Calculated properties

[B3LYP-D4/C-PCM with no outer waters] aqueous-phase [Mn(HPO4)(H2O)5], octahedral, sextet, ligand bound by 1 phosphoryl O, protonated at phosphoryl O; ligand, in any protonation state: phosphate: oxygen–hydrogen bond length for the most positive hydrogen = 0.971 Å, zero-point energy = 389.3 kJ mol⁻¹, coordination number of Mn = 6
[B3LYP-D4/C-PCM with no outer waters] aqueous [IrCl3(H2O)3], octahedral, singlet: oxygen–hydrogen bond length for the most positive hydrogen = 0.975 Å, zero-point energy = 212.2 kJ mol⁻¹, coordination number of Ir = 6
[B3LYP-D4/C-PCM with no outer waters] aqueous [In(C6H8N3O2)(H2O)3]²⁺, octahedral, singlet, ligand bound by 1 amine N, 1 carboxyl O and 1 ring N, protonated at ring N; ligand, in any protonation state: L-histidinate: oxygen–hydrogen bond length for the most positive hydrogen = 0.974 Å, zero-point energy = 593.9 kJ mol⁻¹, coordination number of In = 6
[B3LYP-D4/C-PCM with no outer waters] [Ru(NO2)(H2O)5]2+ cation in aqueous media, octahedral, doublet, ligand bound by 1 N; ligand, in any protonation state: nitrite: oxygen–hydrogen bond length for the most positive hydrogen = 0.975 Å, zero-point energy = 369.4 kJ mol⁻¹, coordination number of Ru = 6
[B3LYP-D4/C-PCM with no outer waters] aqueous-phase [Zn(C4H5NO4)(H2O)3], octahedral, singlet, ligand bound by 1 amine N and 2 carboxyl O; ligand, in any protonation state: iminodiacetate: oxygen–hydrogen bond length for the most positive hydrogen = 0.971 Å, zero-point energy = 455.0 kJ mol⁻¹, coordination number of Zn = 6
[B3LYP-D4/C-PCM with no outer waters] aqueous species In(C2H6O7P2)(H2O)4⁺, octahedral, singlet, ligand bound by 2 phosphoryl O, protonated at alcohol O and phosphoryl O ×2; ligand, in any protonation state: 1-hydroxyethane-1,1-diphosphonate: oxygen–hydrogen bond length for the most positive hydrogen = 0.974 Å, zero-point energy = 545.2 kJ mol⁻¹, coordination number of In = 6
[B3LYP-D4/C-PCM with no outer waters] aqueous C2H8NO⁺, singlet, protonated at alcohol O and amine N; ligand, in any protonation state: ethanolamine: oxygen–hydrogen bond length for the most positive hydrogen = 0.969 Å, zero-point energy = 294.3 kJ mol⁻¹
[B3LYP-D4/C-PCM with no outer waters] H3SiO4⁻ in aqueous solution, singlet, protonated at O ×3; ligand, in any protonation state: silicate: oxygen–hydrogen bond length for the most positive hydrogen = 0.968 Å, zero-point energy = 118.1 kJ mol⁻¹